Calculated properties

Task: estimate the r²SCAN+rVV10 result for a single Cu adatom on Cu(100) with a 3:1 Cu:In mixed surface layer (remark: the added element's arrangement is assumed).
Answer: nearest Cu neighbor distance in the transition-state geometry of the most favorable hop 2.22 Å, height above the topmost atom of the clean surface at the saddle point of the lowest-barrier hop 1.42 Å, Bader charge in the transition state (TS) of the easiest hop -0.03 e and magnitude of the adatom's Hirshfeld magnetic moment (spin only) at the easiest hop's transition state 0.00 Bohr magnetons